Hf substituting for Au in Au (Fm-3m) (1 in 27) was studied in DFT-LDA, where its near-Fermi-level density of states (DOS, window half-width ≈ 0.4 eV) equals 0.370 states/eV per atom.
Within r2SCAN+SOC, Ni substituting for Ag in B11 TiAg (P4/nmm) (12.5% Ni) is found to have a near-Fermi-level density of states (DOS, window half-width ≈ 0.4 eV) of 0.552 states/eV per atom.
Within DFT (r2SCAN), MoVS3Te (P-6m2) is found to have a near-Fermi-level density of states (DOS, window half-width ≈ 0.4 eV) of 0.319 states/eV per atom, a spin polarisation near the Fermi level of -26.96 % and a largest atomic spin magnetic moment of 0.965 Bohr magnetons.
A lithium-for-magnesium substitution (9-fold site) in Mg4La3Sc (No. 123) (x_Li = 12.5%) was studied in DFT (PBEsol), where its near-Fermi-level density of states (DOS, window half-width ≈ 0.4 eV) equals 1.058 states/eV per atom.
Within hybrid DFT (HSE06), a neutral copper vacancy in Sr3Rh7Cu2 (No. 12) (36-atom simulation cell) is found to have a near-Fermi-level density of states (DOS, window half-width ≈ 0.4 eV) of 0.638 states/eV per atom.
An antimony-for-germanium substitution in SrMgIrGe2 (No. 119) (1 out of 10) was studied in HISS, where its near-Fermi-level density of states (DOS, window half-width ≈ 0.4 eV) equals 0.400 states/eV per atom.
Within TASK, a silver-for-rhodium substitution (site 1 of 2) in Rh2CoAl4 (No. 123) (1 out of 8) is found to have a near-Fermi-level density of states (DOS, window half-width ≈ 0.4 eV) of 0.455 states/eV per atom.
An indium-for-scandium substitution in ScZrTe (No. 129) (1 out of 8) was studied in HISS, where its near-Fermi-level density of states (DOS, window half-width ≈ 0.4 eV) equals 0.565 states/eV per atom.